| formula | symmetry | case | functional | remark | result |
|---|---|---|---|---|---|
| Sr₂GaAlSe₅ | #36 | Mg_Ga defect, growth conditions most conducive to defect formation | r2SCAN+rVV10 with HSE06 band edges | further charges may be stable | formation energy with Fermi level at valence band top (charge +1) 1.32 eV; formation energy with Fermi level at valence band top (charge 0) 1.17 eV; formation energy with Fermi level at valence band top (charge -1) 1.56 eV |
| Na2CaZrSi2O7F2 | P21/c | Si vacancy, site 4e at 0.35 0.62 0.83, in the growth that favours it most | r2SCAN with HSE06 band edges | further charges may be stable | formation energy with Fermi level at valence band top (charge +4) 2.62 eV; formation energy with Fermi level at valence band top (charge +3) 2.27 eV; formation energy with Fermi level at valence band top (charge +2) 2.97 eV; formation energy with Fermi level at valence band top (charge +1) 4.11 eV; formation energy with Fermi level at valence band top (charge 0) 6.28 eV; formation energy with Fermi level at valence band top (charge -1) 9.05 eV |